Calculated properties

## substrate-free HfO₂ film with a thickness of 2 cation layers, cut parallel to the (001) plane of the polar Pca21 crystal, polar axis c, with 2 H2O taken up on each face per 26 Å² cell, faces named by its polarization as cut
HSE06 on r2SCAN+rVV10 geometries results
remark: not checked against measurements; the film left that phase as it relaxed, and what it became depends on the search; sensitive to the arrangement of H
vacuum level of the positively polarized surface relative to the negatively polarized surface: 0.00 eV

## F on O's site in a stack of amorphous SiO2 between Ru(0001) electrodes with 1.1 more O per nm², 4.6 Å from the electrode's outer plane at interface 1, in the amorphous SiO2, at a site bonded to 2 Si, 10.5×10¹³ per cm²
HSE06 hybrid DFT results
remark: one site in one model; includes a wider rearrangement of the stack; includes a false magnetism of the electrode; far spins add noise; not checked against measurements
ΔE_f at the gate-electrode Fermi level, F₂ and O₂ molecules as references: 1.71 eV

## the gas-phase dissociative electron attachment e⁻ + IrO2Cl2 → IrO2Cl + Cl⁻
r2SCAN-D4//ωB97X-D3(BJ) results
remark: not checked against measurements
thermochemical threshold E_th(0 K): -1.87 eV

## amorphous In-Ga-Zn-O (In:Ga:Zn = 3:1:2), O atom (neighbours Ga at 1.81 Å (which has 4 O), Zn at 1.90 Å (5 O), In at 2.23 Å (6 O); 3.4 Å from the defect) at an O vacancy (charge 0; the missing O was bonded to 2 In and 1 Ga; nearest metals In at 1.7 Å, In at 2.3 Å, Ga at 2.4 Å, Ga at 3.1 Å and Zn at 3.5 Å), 1 eV broadening, energy scale calibrated to ZnO's measured peak
r2SCAN with half a core hole results
remark: such values missed their lab check; a learned potential made the glass; it may ionize in a larger cell
leading-edge position of the O K-edge XAS at σ_abs = 0.25 Mb: 531.73 eV
center of mass of the O K-edge XAS spectrum between 528 and 548 eV: 539.06 eV
O K-edge XANES peak energy (peak 1 of 3): 534.9 eV
hν at the 2nd of 3 O K-edge absorption maxima: 538.6 eV
O K-edge photoabsorption peak location (no. 3 of 3): 546.3 eV

## Pt(MeCp)Me3 adsorbed on bare amorphous InGaZnO4, coverage 0.86 per nm², intact
rev-vdW-DF2//r2SCAN+rVV10 results
remark: not checked against measurements; one small patch, and a learned potential made the glass
adsorption energy E_ads (negative = exothermic): -1.21 eV

## bond scission in a free W(CO)₂ molecule to form W(CO) and CO
CCSD(T)//ωB97X-D3(BJ) results
remark: not checked against measurements; a ground state's spin is unsure
ΔE_diss(0 K): 2.09 eV

## reaction Mo((CH3)3CNH)(NH)* → Mo((CH3)3CN)(NH)* + H* on Mo/N-terminated β-Mo2N(001)
optB88-vdW//rev-vdW-DF2 results
remark: this method puts whole depositions too far uphill; the program warned about an electronic state
surface reaction energy ΔE, each adsorbate in its own cell: -0.40 eV

## one Ne atom on free-standing monolayer h-BN with a four-atom hole (one N and its three neighbours) whose 6 rim atoms each carry one H, at the transition state for passing through
r2SCAN+rVV10 results
distance d from the membrane midplane: 0.02 Å
lateral separation from the defect centre: 0.13 Å
Bader charge q on the Ne atom: -0.03 e
shortest guest–sheet Ne–H distance: 1.92 Å
shortest guest–sheet Ne–N distance: 2.64 Å
mean outward in-plane relaxation of the nearest atoms around the opening, away from the guest: 0.06 Å

## Y3Ni6Al2 (Im-3m), r2SCAN structure
LAK results
ρλ at constant λ: 27.8 ×10⁻¹⁶ Ω m²

## Σ5 (001) twist grain boundary in diamond-cubic C
r2SCAN meta-GGA results
remark: from thin grains and few k-points, so it can be tenths of an eV off
calculated band gap: 4.18 eV

## gas-phase dissociative electron attachment e⁻ + Si(iBu)F2 → Si(iBu)F⁻ + F
B2GP-PLYP-D3(BJ)//ωB97X-D3(BJ) results
remark: not checked against measurements
thermochemical threshold E_th(0 K): 4.77 eV

## cubic tungsten (Im3̄m, #229), in shear on (001) along [100], other stresses relaxed
RPBE results
true (Cauchy) shear stress when sheared by 21%: 26.1 GPa
true (Cauchy) shear stress when sheared by 22.6%: 26.9 GPa
true (Cauchy) shear stress when sheared by 24.5%: 25.9 GPa
true (Cauchy) shear stress when sheared by 28%: 11.0 GPa

## wurtzite Al₀.₆₇Sc₀.₃₃N(0001) thin-film capacitor with its top and bottom Pt(111) electrodes shorted together, 8 cation planes thick, ordered alloy with zigzag chains of the rarer cation, fcc Pt strained to fit the film, abrupt single-domain model, with 1/3 N added for each outermost cation at its top interface, polarized away from the top interface, planes counted from the interface that the polarization points away from
r2SCAN+rVV10 results
remark: not checked against measurements
layer-resolved density of states at E_F for cation layer 7: 0.010 per eV per cation
layer-resolved density of states at E_F for cation layer 8: 0.017 per eV per cation

## amorphous SiO₂ film with TiN(001) top and bottom electrodes and 1.7 × 10¹⁴ cm⁻² of extra oxygen, Ti atom (bonded to 5 N at 2.06 to 2.17 Å and 1 H at 2.09 Å; bonded to the added H; in the electrode's outer plane) at interstitial H (2.0 Å into the amorphous SiO2 from the electrode's outer plane) in a stack
LAK ΔSCF on r2SCAN geometries results
remark: atoms' shifts narrowly missed their lab check; one small model of the interface
Ti 2p3/2 core-level binding energy referenced to E_F and calibrated against one experimental peak: 455.35 eV
Ti 2p XPS chemical shift from the mean line of the electrode interior in the defect-free stack: 0.38 eV

## gaseous SiClBr2I, name: dibromochloroiodosilane
binary-encounter-Bethe (BEB) theory on Hartree-Fock orbitals with an ωB97M-V threshold results
remark: not checked against measurements
total electron ionization cross section at 70 eV: 18.0 Å²
total electron ionization cross section at 100 eV: 16.8 Å²
total electron ionization cross section at 200 eV: 12.6 Å²
total electron ionization cross section at 500 eV: 7.01 Å²
total electron ionization cross section at 1000 eV: 4.16 Å²

## decomposition of surface-bound CNH₂ to NH₂* and a carbon adatom on Si-terminated C54 TiSi₂ (111)
optB88-vdW//rev-vdW-DF2 results
remark: not checked against measurements; the surface itself rearranges
surface reaction energy ΔE, each adsorbate in its own cell: -1.10 eV